First-principles data

formula & symmetry & system & theory & remark & lowest resonant phonon-scattering frequency (sharp or broad, from the scattering phase shifts) [THz] \\
\hline
3C-SiC & F-43m & Sc on C's site, charge +3, Sc relaxed off the site, like an interstitial beside a vacancy & PBEsol (partly with r2SCAN force constants) + T-matrix & not checked against measurements; the defect's scattering is probably a little low; a charged defect's resonance can depend on the cell's size; from a small supercell, whose images affect the defect strongly & 2.3 \\
diamond (C) & - & point defect N$_\text{C}$, charge state -1 & r2SCAN + T-matrix & not checked against measurements & 15 \\